DFT results

PBEsol predicts that CoFe [Pm-3m] (in tension along [110], other stresses relaxed) has a volume change at 1% tensile strain of 0.4 %, a volume change at 2.5% tensile strain of 1.1 %, a volume change at 5% tensile strain of 2.3 %, a volume change at 7.5% tensile strain of 3.7 %, a volume change at 10% tensile strain of 5.0 % and a volume change at 12.5% tensile strain of 6.7 %. r2SCAN gives Al3Sc [Pm-3m] (L12 structure, in biaxial tension in (111), equal strains in the plane, free along its normal) (remark: past the first instability in r2SCAN) a change in volume when biaxially strained by 12% of 19.4 %, a change in volume when biaxially strained by 14% of 22.6 %, a change in volume when biaxially strained by 16% of 25.7 %, a change in volume when biaxially strained by 18% of 29.0 %, a change in volume when biaxially strained by 20% of 32.3 % and a change in volume when biaxially strained by 22% of 35.6 %. r2SCAN predicts that an ordered alloy with Si on 1 of 8 P sites in InP [F-43m] (neutral In8P7Si cell of symmetry F-43m, in tension along [111], other stresses relaxed) has a volume change at 1% tensile strain of 0.4 %, a volume change at 2.5% tensile strain of 1.0 %, a volume change at 5% tensile strain of 2.3 %, a volume change at 7.5% tensile strain of 3.7 %, a volume change at 10% tensile strain of 5.3 % and a volume change at 12.5% tensile strain of 7.1 %. r2SCAN gives ScN [Fm-3m] (in shear on (111) along [11-2], other stresses relaxed) (remark: past the first instability in r2SCAN) a volumetric strain at a shear strain of 31.5% of 11.0 %, a volumetric strain at a shear strain of 35% of 13.4 %, a volumetric strain at a shear strain of 38.5% of 16.1 %, a volumetric strain at a shear strain of 42% of 18.9 %, a volumetric strain at a shear strain of 45.5% of 22.0 % and a volumetric strain at a shear strain of 49% of 25.2 %. r2SCAN predicts that Sn [I41/amd] (white-tin-type structure, in tension along [100], other stresses relaxed) (remark: past the peak, where the crystal may have given way) has a volume change at 5% tensile strain of 1.4 %. r2SCAN predicts that NiAl [Pm-3m] (in tension along [221], other stresses relaxed) (remark: past the first instability in r2SCAN) has a volume change at 10% tensile strain of 5.6 %, a volume change at 12.5% tensile strain of 7.0 %, a volume change at 15% tensile strain of 8.3 %, a volume change at 17.5% tensile strain of 9.6 %, a volume change at 20% tensile strain of 10.7 % and a volume change at 22.5% tensile strain of 11.9 %.